DFT results

r²SCAN+rVV10 gives a freestanding HfO2 membrane with (010) faces and 6 cation layers, derived from the monoclinic P21/c polymorph (ε_xx = ε_yy = +1.5%, clean slab) (remark: not checked against measurements) an interlayer spacing between cation layers 1 and 2 (numbered from the surface, averaged over both faces) of 2.349 Å, an interlayer spacing between cation layers 2 and 3 (numbered from the surface, averaged over both faces) of 2.613 Å and an interlayer spacing between cation layers 3 and 4 (numbered from the surface, averaged over both faces) of 2.539 Å.

r²SCAN+rVV10 predicts that a (0001) slab in vacuum with 3 cation layers cleaved from bulk wurtzite GaN (space group P6_3mc) (2×2 cell, with 1 × (N³⁻ added on the positive face and N³⁻ taken off on the negative face) per 35 Å² cell) (remark: not checked against measurements) has a vertical distance from cation layer 1 to cation layer 2, counted from the surface with positive bound charge of 2.607 Å and a vertical distance from cation layer 2 to cation layer 3, counted from the surface with positive bound charge of 2.591 Å.

r²SCAN+rVV10 gives a freestanding (111)-oriented cubic Fm-3m ZrO2 thin film with a thickness of 4 cation layers (adsorbates: none, symmetry: constrained) (remark: not checked against measurements; keeps its phase only while its symmetry is held) an interlayer spacing between cation layers 1 and 2 (numbered from the surface, averaged over both faces) of 2.886 Å and an interlayer spacing between cation layers 2 and 3 (numbered from the surface, averaged over both faces) of 2.953 Å.

r²SCAN+rVV10 gives a freestanding MgO thin film with (100) surfaces and 8 cation layers derived from the Fm-3m rocksalt structure (2×2 slab, +1 O (as peroxide) per surface per 35 Å² cell) (remark: not checked against measurements) an interlayer spacing between cation layers 1 and 2 (numbered from the surface, averaged over both faces) of 2.140 Å, an interlayer spacing between cation layers 2 and 3 (numbered from the surface, averaged over both faces) of 2.091 Å, an interlayer spacing between cation layers 3 and 4 (numbered from the surface, averaged over both faces) of 2.095 Å and an interlayer spacing between cation layers 4 and 5 (numbered from the surface, averaged over both faces) of 2.094 Å.

r²SCAN+rVV10 gives a freestanding anatase (I41/amd) TiO2 (101) slab with 4 cation layers (2×1 cell, with 2 × (O replaced by 2 F) on each face per 39 Å² cell) (remark: not checked against measurements) an interlayer spacing between cation layers 1 and 2 (numbered from the surface, averaged over both faces) of 3.535 Å and an interlayer spacing between cation layers 2 and 3 (numbered from the surface, averaged over both faces) of 3.524 Å.

r²SCAN+rVV10 gives a (11-20) slab in vacuum with 10 cation layers cleaved from bulk wurtzite ZnO (space group P6_3mc) (H2O adsorbed on both faces, 4 per 29 Å² on each) (remark: not checked against measurements) an interlayer spacing between cation layers 1 and 2 (numbered from the surface, averaged over both faces) of 1.843 Å, an interlayer spacing between cation layers 2 and 3 (numbered from the surface, averaged over both faces) of 1.524 Å, an interlayer spacing between cation layers 3 and 4 (numbered from the surface, averaged over both faces) of 1.661 Å, an interlayer spacing between cation layers 4 and 5 (numbered from the surface, averaged over both faces) of 1.587 Å and an interlayer spacing between cation layers 5 and 6 (numbered from the surface, averaged over both faces) of 1.639 Å.

r²SCAN+rVV10 gives a Pca2_1 Hf0.5Zr0.5O2 (111) slab in vacuum (5 cation layers) (polar direction c, Hf/Zr/Hf/Zr plane sequence, each surface loses 1 O per 45 Å² cell and gains 2 F per O lost) (remark: not checked against measurements) a vertical distance from cation layer 1 to cation layer 2, counted from the surface with positive bound charge of 2.916 Å, a vertical distance from cation layer 2 to cation layer 3, counted from the surface with positive bound charge of 2.977 Å, a vertical distance from cation layer 3 to cation layer 4, counted from the surface with positive bound charge of 2.978 Å and a vertical distance from cation layer 4 to cation layer 5, counted from the surface with positive bound charge of 2.985 Å.

r²SCAN+rVV10 predicts that an unsupported ultrathin film of alpha-phase Al2O3 (corundum, R-3c) consisting of 12 cation layers parallel to (10-10) (Miller indices referred to a 4.8 × 4.8 × 13.0 Å cell, 3 H2O adsorbed per 62 Å² surface cell on each side) (remark: not checked against measurements) has an interlayer spacing between cation layers 1 and 2 (numbered from the surface, averaged over both faces) of 1.421 Å, an interlayer spacing between cation layers 2 and 3 (numbered from the surface, averaged over both faces) of 1.383 Å, an interlayer spacing between cation layers 3 and 4 (numbered from the surface, averaged over both faces) of 1.371 Å, an interlayer spacing between cation layers 4 and 5 (numbered from the surface, averaged over both faces) of 1.370 Å, an interlayer spacing between cation layers 5 and 6 (numbered from the surface, averaged over both faces) of 1.372 Å and an interlayer spacing between cation layers 6 and 7 (numbered from the surface, averaged over both faces) of 1.372 Å.